Calculated properties

- LaAgZnGa2 (I-4m2): DFT (r2SCAN) (remark: without LO-TO splitting) highest zone-center phonon 216 cm⁻¹
- ordered Zn₀.₅Hg₀.₅Se (P3m1), on the lattice of CdHgSe2: DFT (r2SCAN) (remark: without LO-TO splitting) highest zone-center phonon 192 cm⁻¹
- Sc₆TaVO₂ (Fm3̄m): HSE12s (remark: doubtful: the run may have ended in a false, metastable or unconverged electronic or spin state; without LO-TO splitting) highest zone-center phonon 368 cm⁻¹
- TiRu₂In (Fm3̄m): DFT (LDA) (remark: without LO-TO splitting) highest zone-center phonon 220 cm⁻¹
- ordered Sn₀.₉Si₀.₁ (R3m), +3% biaxial strain in the (0001) plane: DFT (PBEsol) (remark: without LO-TO splitting) highest zone-center phonon 286 cm⁻¹
- NiF3 (Pm-3m), on the lattice of TiF3: optB88-vdW (remark: without LO-TO splitting) highest zone-center phonon 396 cm⁻¹
- Cu2Al (I4/mmm): DFT (PBEsol) (remark: without LO-TO splitting) highest zone-center phonon 301 cm⁻¹
- PbCdSTe (P3m1): DFT (PBEsol) (remark: without LO-TO splitting) highest zone-center phonon 241 cm⁻¹
- Na₂BeGeSe₃S (P1), +1.5% biaxial strain in the (001) plane: DFT (PBEsol) (remark: without LO-TO splitting) highest zone-center phonon 539 cm⁻¹
- ZrIr₂SSe₅ (Cm), at 4.5 GPa: rVV10 (remark: without LO-TO splitting) highest zone-center phonon 322 cm⁻¹
- TaWSe₂Te₂ (P6̄m2): optB88-vdW (remark: without LO-TO splitting) highest zone-center phonon 270 cm⁻¹
- InBiO2 (P63/mmc): PET-OMat-S (machine-learned potential) (remark: without LO-TO splitting) highest zone-center phonon 503 cm⁻¹